Simulation summary

compound	space group	case	functional	remark	result
Ni₆Au₂Sn₉Pb₃	Pm	-	PET-OMat-S (machine-learned potential)	-	B_0 74 GPa
Cd₆S₅Se	Pmmm	neutral Cd vacancy defect (site 3 of 4), 24-atom cell	DFT (PBEsol)	-	electronic density of states near the Fermi level (within about 0.4 eV) 0.488 states/eV per atom
V₂CrCo	P4/mmm	(110) surface, 4.1 Å film	N12	-	electronic density of states near the Fermi level (within about 0.2 eV) 1.454 states/eV per atom; near-E_F spin polarization -7.85 %; largest local magnetic moment (spin contribution) 0.371 μB
Ba₃SiO	Imma	-	r2SCAN meta-GGA	-	a 7.561 angstrom; lattice parameter b 10.78 angstrom; lattice parameter c 7.575 angstrom
Fr₂KYBr₆	Fm3̄m	-	DFT (PBEsol)	-	V/N 39.7 Å3/atom
Pt3Sn	P63/mmc	(0001) surface, 9.2 Å film	r²SCAN+D3(BJ)+SOC	-	work function φ 5.17 eV
BaInTeO₆	P312	(112̄0) surface, 8.2 Å film	DFT (PBEsol)	-	work function φ 7.06 eV
MgGeSbAs	I2₁2₁2₁	-	PET-OMat-S+D3(BJ) (machine-learned potential)	-	ΔH_f -0.08 eV per atom
MgBe₂Se₃	Cc	-	MACE-MPA-0 (machine-learned potential)	-	B_0 63 GPa
Ag₂CuSnSe₄	I4̄2m	(100) surface, 8.5 Å film	r2SCAN meta-GGA	-	surface energy 0.56 J/m^2
yttrium oxyselenide (Y₂O₂Se)	I4/mmm	-	DFT-LDA	-	computed band-gap energy 2.03 eV
Sr₂Ag₂Ge	C2/c	(010) surface, 11.9 Å film	DFT (PBEsol)	-	work function φ 3.02 eV
Fr₂NaAlCl₆	Fm3̄m	Pb substitutional on Na, 1 in 4	BEEF-vdW	-	energy of substitution 3.64 eV
CrRu₂	C2/m	(100) surface, 9.3 Å film	HSE06 hybrid DFT	-	work function φ 4.33 eV
Sr₇Pd₂Ag₂	Imm2	-	SOGGA	-	electronic density of states near the Fermi level (within about 0.4 eV) 0.607 states/eV per atom
Pd₄Ni₂Ge₂Si	Amm2	Ir substitutional on Pd (site 1 of 3), 1 in 16	optB88-vdW	-	electronic density of states near the Fermi level (within about 0.4 eV) 0.317 states/eV per atom
HfMnIrRh	F4̄3m	(110) surface, 8.9 Å film	HSE06 hybrid DFT	-	work function φ 4.28 eV
TiAgAl2	P4mm	(110) surface, 6.3 Å film	r²SCAN+SOC	-	computed band-gap energy 0.00 eV
Ru₂RhCo₄	Cm	-	DFT (PBEsol)	-	computed band-gap energy 0.00 eV
Ta₄Nb₃N₇	P6̄m2	C substitutional on N (site 4 of 4), 3.57% C	HSE06 hybrid DFT	-	computed energy separation between the highest filled and lowest empty states 0.000 eV
CeRuSn	C2/m	(010) surface, 9.5 Å film	r2SCAN meta-GGA	-	surface energy 1.20 J/m^2
Heusler UNi₂Sn	-	(110) surface, 6.8 Å film	DFT-LDA	-	magnetization M 0.35 Bohr magnetons per atom
MgLu₂TiO₆	P2₁/c	neutral interstitial Li atom, 40-atom cell, from the pure elements	HSE06 hybrid DFT	doubtful: it includes the strain energy of another functional's geometry	formation energy 1.17 eV
MgPbSnSe₃	P3m1	(112̄0) surface, 10.3 Å film	revTPSS	doubtful: it includes the strain energy of another functional's geometry	surface energy 0.44 J/m^2